| Formula | Symmetry | Method | Result |
|---|---|---|---|
| Ca2NiF6 | P42/mnm | hybrid DFT (HSE06) | sizes of the largest moments within atomic spheres (Ni) 1.77 μB |
| Pd-Ag-Au compound Pd6AgAu5 | P2/m | DFT (r2SCAN) | nearest neighbours (Pd–Au) 2.82 Å; nearest neighbours (Ag–Au) 2.83 Å; nearest neighbours (Au–Au) 2.83 Å |
| TcI2Cl2 | Immm | r²SCAN+rVV10 | net moment 0.00 μB per atom |
| Mg-Pt-Au compound MgPtAu | Cmcm | DFT (r2SCAN) | states at the Fermi level 0.30 per eV per atom |
| Ca-Pt-Au compound Ca6Pt2Au | Immm | DFT (r2SCAN) | elastic constant (C11) 64.7 GPa; elastic constant (C12) 20.1 GPa; elastic constant (C13) 46.5 GPa; elastic constant (C22) 90.0 GPa; elastic constant (C23) 20.3 GPa; elastic constant (C33) 64.7 GPa |
| nickel iridium germanide (Ni5IrGe2) | Pbam | DFT (r2SCAN) | volume 11.7 Å³ per atom |
| Ag-Au-Zn compound Ag2Au6Zn | P42/mnm | DFT (r2SCAN) | mean Bader basin volume (Ag) 15.3 Å³; mean Bader basin volume (Au) 18.5 Å³; mean Bader basin volume (Zn) 11.8 Å³ |
| Sr3MnN3 | P63/m | DFT (r2SCAN) | mean Bader basin volume (Sr) 19.7 Å³; mean Bader basin volume (Mn) 14.9 Å³; mean Bader basin volume (N) 18.6 Å³ |
| Rh-Ag-Zn compound Rh3AgZn4 | P4/mmm | DFT (r2SCAN) | absorption of a small sphere in water (400 to 700 nm) 19 μm²/μm³; absorption of a small sphere in water (700 to 1350 nm) 6.3 μm²/μm³ |
| strontium silver arsenide (SrAg2As2) | I4/mmm | DFT (r2SCAN) | interband ε2 (0.5 eV) 20; interband ε2 (0.75 eV) 14; interband ε2 (1 eV) 13; interband ε2 (1.25 eV) 14; interband ε2 (1.5 eV) 15; interband ε2 (2 eV) 12 |
| Ba2ThPuS6 | P21/c | r²SCAN+rVV10 | electron density of states mass 5.8 m_e; effective density of conduction states at 300 K 3.5e+20 per cm³; distance to the next conduction band of its spin 0.00 eV; distance to the conduction bottom of the other spin 1.12 eV; hole mass 3.0 m_e; hole density of states mass 1.7 m_e |
| BaCoP2O7 | P21/c | r²SCAN+U shifted to the HSE06 gap | refractive index at long wavelengths 1.66; electronic permittivity 2.77; refractive index at 589 nm 1.68; birefringence at long wavelengths 0.014; birefringence at 589 nm 0.014; Abbe number 66 |
| titanium vanadium iron boride (Ti2VFe5B2) | P4/mbm | DFT (r2SCAN) | electrons per atom (filled shells, B 2p) 2.7; band centre from the Fermi level (filled shells, B 2p) -4.08 eV |
| yttrium hafnium oxide (Y2HfO5) | P21/c | r²SCAN+SOC | valence spin splitting 0.00 meV; valence spin splitting coefficient α 0.00 eV Å; conduction spin splitting 0.00 meV; conduction spin splitting coefficient α 0.00 eV Å |
| Cd3In2Cl8 | C2/m | r²SCAN+SOC | valence spin splitting 0.00 meV; valence spin splitting coefficient α 0.00 eV Å; conduction spin splitting 0.00 meV; conduction spin splitting coefficient α 0.00 eV Å |
| barium silver niobium oxide (BaAg2Nb2O7) | Imm2 | DFT (r2SCAN) | mean Bader charge (Ag) 0.64 e; mean Bader charge (Ba) 1.58 e; mean Bader charge (Nb) 2.85 e; mean Bader charge (O) -1.22 e |
| V14WFe | Cmmm | DFT (r2SCAN) | mean Bader basin volume (V) 12.6 Å³; mean Bader basin volume (W) 20.1 Å³; mean Bader basin volume (Fe) 15.6 Å³ |
| barium manganese titanium oxide (Ba2MnTiO6) | Fm-3m | r²SCAN+U | net moment 0.00 μB per atom |
| lithium iridium germanide (LiIrGe) | P4/nmm | DFT (r2SCAN) | mean Bader charge (Li) 0.88 e; mean Bader charge (Ir) -0.87 e; mean Bader charge (Ge) -0.01 e |
| copper gold silicide (Cu5Au6Si) | Immm | DFT (r2SCAN) | interband ε2 (3 eV) 8.0; interband ε2 (5 eV) 5.4 |
| CuAu6Zn5 | Cmmm | DFT (r2SCAN) | resistivity times mean free path along worst axis 9.27 ×10⁻¹⁶ Ω m² |
| iron nickel boride (FeNiB2) | Amm2 | DFT (r2SCAN) | plasma frequency 2.91 eV; rms Fermi velocity 3.05 ×10⁵ m/s; resistivity times mean free path 18.9 ×10⁻¹⁶ Ω m²; lowest plasma frequency 2.53 eV; highest plasma frequency 3.43 eV; resistivity times mean free path along best axis 14.2 ×10⁻¹⁶ Ω m² |
| titanium bismuth antimonide (TiBiSb) | Ima2 | DFT (r2SCAN) | electrons per atom (filled shells, Ti 3d) 3.0; band centre from the Fermi level (filled shells, Ti 3d) -1.65 eV; electrons per atom (filled shells, Bi 6s) 1.8; band centre from the Fermi level (filled shells, Bi 6s) -11.35 eV; electrons per atom (filled shells, Bi 6p) 3.3; band centre from the Fermi level (filled shells, Bi 6p) -3.27 eV |
| hafnium fluoride (HfF4) | P21/c | DFT (r2SCAN) | mean Bader charge (Hf) 2.97 e; mean Bader charge (F) -0.74 e |
| VRhPt2 | P4/mmm | DFT (r2SCAN) | permittivity at 633 nm (ε1) 0.84; permittivity at 633 nm (ε2) 46 |
| RbNaTeO4 | P63 | r²SCAN shifted to the HSE06 gap | refractive index at 589 nm (across c) 1.60; refractive index at 589 nm (along c) 1.58 |
| TlClO3 | R3m | DFT (r2SCAN) | electrons per atom (filled shells, O 2p) 4.7; band centre from the valence band top (filled shells, O 2p) -2.72 eV |
| strontium scandium selenide (SrSc2Se4) | Cmcm | hybrid DFT (HSE06) | theoretical band gap 1.35 eV |
| uranium platinum germanide (UPt2Ge2) | P4/nmm | DFT (r2SCAN) | electrons per atom (filled shells, U 6d) 2.5; band centre from the Fermi level (filled shells, U 6d) -3.26 eV; electrons per atom (filled shells, U 5f) 3.0; band centre from the Fermi level (filled shells, U 5f) -0.71 eV; electrons per atom (filled shells, Pt 5d) 8.9; band centre from the Fermi level (filled shells, Pt 5d) -4.15 eV |
| zirconium aluminum antimonide (Zr6AlSb2) | P-62m | DFT (r2SCAN) | interband ε2 (3 eV) 14; interband ε2 (5 eV) 6.9 |
| manganese vanadium sulfide (MnV3S8) | P63mc | DFT (r2SCAN) | quadrupole coupling size (V) 3.85 MHz; highest NQR line (V) 0.819 MHz |
| titanium ruthenium silicide (Ti4Ru5Si) | P4/mmm | DFT (r2SCAN) | energy of formation -0.82 eV per atom |